{"formula": "C12H24MnN6O2S4", "sg": "P21/c", "xc": "r2SCAN+D3(BJ)", "shortest S–X distance (X in the first shell) [angstrom]": 1.618, "longest S bond length in the first coordination shell [angstrom]": 1.633}
{"formula": "B2O9S2", "sg": "C2, No. 5", "xc": "HSE06+D3", "shortest S–X distance (X in the first shell) [angstrom]": 1.391, "longest S bond length in the first coordination shell [angstrom]": 1.502}